{"formula": "hydrolysis of the Ge–Si bond in the SiGe cluster model GeH₂(SiH₃)-SiH₃ by H2O in aqueous solution", "case": "microsolvated with 1 extra H2O, in neat H2O, adduct-free direct route", "xc": "ωB97M-V/C-PCM//B3LYP-D4", "remark": "this method missed its lab check; the change with temperature is unreliable; ωB97M-V's barriers for Ge and SiGe are far above those from measured etch rates", "log10 of the reaction rate per bond in 1/s from the Eyring equation for pure water at 80 °C": -19.2, "log10 of the reaction rate per bond in 1/s from the Eyring equation for pure water at 160 °C": -14.4}